Task: estimate the PBE+D3(BJ) result for a sheet of BiSbTe3 (space group R3m) (1 layer).
Answer: hole eff. mass (directional harmonic avg.) 0.369 mₑ

Task: estimate the PBE result for Na3LiC2O6 (space group Cm) (remark: doubtful).
Answer: hole eff. mass (directional harmonic avg.) 3.018 mₑ

Task: estimate the GLLB-SC result for ordered GeSe0.25S0.75 (space group R3m).
Answer: hole eff. mass (directional harmonic avg.) 0.173 mₑ

Task: estimate the r2SCAN result for Sc2AlN3 (space group C2/m).
Answer: hole eff. mass (directional harmonic avg.) 0.414 mₑ